| Crystal | Symmetry | Functional | Result |
|---|---|---|---|
| Cu8O7 | Cm | r2SCAN | K/G 5.67; longitudinal acoustic velocity 5.05 km s⁻¹; shear wave velocity 1.91 km s⁻¹; average sound velocity 2.17 km s⁻¹; Debye temperature (Θ_D) 289 K; minimal lattice thermal conductivity (k_min) 0.99 W/m·K |
| NiTh6Cl15 | Im-3m | r2SCAN+rVV10 | Cl 3p electron count per atom (filled states) 5.3; occupied Cl 3p band centre relative to E_F -5.69 eV |
| MgAl7 | Fm-3m | r2SCAN | average volume per atom 16.6 Å3/atom |
| BaPb5Br12 | C2/m | r2SCAN+rVV10 | ΔE_f -1.25 eV per atom |
| K2CuP2O7 | Pnma | r2SCAN | incompressibility 37 GPa |
| Ca2Pd5Bi | I4mm | r2SCAN | ΔE_f -0.56 eV per atom |
| TlCeMo2O8 | P-3m1 | r2SCAN+U | magnetic moment per atom 0.08 μ_B/atom |
| Cs2ReF7 | C2/c | r2SCAN | average volume per atom 18.5 Å3/atom |
| Ni3GeS | Pmc21 | r2SCAN | real part ε_1 of the complex permittivity for 633 nm light -0.83; imaginary permittivity ε″ at 633 nm 19 |
| Rb2TiCl5F | I4mm | r2SCAN+rVV10 | electron DOS mass m_de 4.3 m_e; conduction band effective density of states N_c at 300 K 2.2e+20 cm^-3; spacing of the two lowest CBs 0.28 eV; hole effective mass m_p* 2.0 m_e; hole DOS effective mass 4.6 m_e; N_V (300 K) 2.5e+20 cm^-3 |
| Y7PtBr12 | R-3 | r2SCAN+rVV10 | magnetic moment per atom 0.05 μ_B/atom |
| CuZn5Ga | C2/c | r2SCAN | hyperbolic bandwidth 0.00 eV; average interband dielectric loss factor ε″ over the 800–2500 nm band 61 |
| Sc6Ge2AsTe3 | C2/m | r2SCAN | As quadrupolar coupling constant C_Q (absolute value) 2.01 MHz; max. NQR freq. (As) 1.13 MHz |
| Sc3Zr3FeSb2 | P-62m | r2SCAN | free-carrier plasma frequency 2.12 eV; rms band velocity at the Fermi level 2.38 ×10⁵ m/s; ρ_0λ product 28.6 ×10⁻¹⁶ Ω m²; ω_p,min 1.57 eV; max. plasma freq. 2.93 eV; resistivity–mean free path product along the best axis 16.6 ×10⁻¹⁶ Ω m² |
| Rb4AgAuSb2 | C2/m | r2SCAN+rVV10 | electron DOS mass m_de 0.46 m_e; conduction band effective density of states N_c at 300 K 7.8e+18 cm^-3; spacing of the two lowest CBs 0.33 eV; hole effective mass m_p* 2.9 m_e; hole DOS effective mass 6.3 m_e; N_V (300 K) 4e+20 cm^-3 |
| Ti5Co4Au | P4/mmm | r2SCAN | Ti 3d partial density of states at the Fermi level per eV per Ti atom 0.89; Co 3d partial density of states at the Fermi level per eV per Co atom 0.22; Au 5d partial density of states at the Fermi level per eV per Au atom 0.12 |